Simulation summary

formula	symmetry	case	functional	volume [Å³/atom]
Li3Ru2Y	P6/mmm, no. 191	-	HSE06 hybrid DFT	16.4
CoMo5Ti2	Pmmm, no. 47	+3% uniaxial strain parallel to [100]	r2SCAN meta-GGA	15.2
CaMg6Pr	P-6m2	-	DFT (PBEsol)	26.0
PbMgSSe	R3m, no. 160	-2.4% uniaxial strain parallel to [0001]	DFT-LDA	22.2
Sr2Ca2SbBiO	I4mm	-	HSE06 hybrid DFT	28.3
ReTi8	I4/mmm, no. 139	-	HSE06 hybrid DFT	16.8
Pt5Se6Te4	P-3m1	-	r2SCAN+rVV10	22.3
Al7Co2Mn2	C2/m, no. 12	(001) biaxial strain, ε = -1%	r2SCAN meta-GGA	13.4
HfPb2O4	I4/mmm, no. 139	P = 15 GPa	HSE06 hybrid DFT	14.1
Al2PAs	Pmn21, no. 31	-2.4% uniaxial strain parallel to [010]	DFT (PBEsol)	21.4
Cu4AgIr3	Cm, no. 8	-	DFT (PBEsol)	13.2
SnZn2Pt	P63/mmc, no. 194	-	PET-OMat-S (machine-learned potential)	18.4
Ta8Co	I4/mmm	-2% biaxial strain in the (001) plane	SevenNet-l3i5 (machine-learned potential)	17.2
AsTe	Fm-3m, no. 225	+0.5% uniaxial strain parallel to [001]	PBEsol+SOC	25.1
NbCsS2	P-6m2, no. 187	-	DFT (PBEsol)	21.6
ZnPb3S4	Pmm2, no. 25	-	PET-OMat-S (machine-learned potential)	26.1